Calculated properties

- Ti at the (11-23)[1-100] symmetric tilt grain boundary in hcp Ru, substituting on the most compressed Ru site, one solute atom per 0.83 nm²: r2SCAN meta-GGA (remark: this method missed its lab check) E_seg relative to a substitutional site in bulk Ru (negative if bound) -0.09 eV